{"compound": "Ba3GaON2H", "space_group": "P21/m", "method": "a learned potential, on a structure that the potential relaxed and DFT didn't", "MLIP-relaxed volume (no DFT relaxation) [A^3/atom]": 19.21, "energy of formation ΔE_f from a machine-learned interatomic potential at the geometry optimized with that potential rather than DFT [eV per atom]": -1.152, "MLP-predicted formation energy with respect to competing phases for a structure relaxed by the MLP only, without DFT [meV atom⁻¹]": 74}
{"compound": "zinc-blende AlAs", "space_group": "F-43m", "system": "carriers: electrons", "method": "a model fitted to full electron-phonon transport (PBEsol, on bands fitted to HSE06's)", "remark": "not converged", "optimal orientation-averaged n-type S²σ from a model fitted to full e-ph matrix elements [μW/(cm K²)]": 34}
{"compound": "orthorhombic CsZnInAs2", "space_group": "Pnma", "system": "carriers: electrons", "method": "HSE06", "HSE06 electron effective mass along the lightest direction [m₀]": 0.07, "largest principal electron effective mass (HSE06) [m₀]": 0.08, "assured HSE06 electron DOS effective mass [m₀]": 0.07, "N_v*K* (electrons, HSE06)": 0.9, "assured Fermi surface complexity factor for electrons from HSE06": 0.9, "minimum vertical separation between the two lowest conduction bands near the CBM (HSE06) [eV]": 0.41}
{"compound": "orthorhombic BaEr2PtO5", "space_group": "Pnma", "system": "temperature: 300", "method": "r²SCAN", "phonon thermal conductivity along the c axis at 300 K from r2SCAN Boltzmann transport calculations [W/(m K)]": 1.44}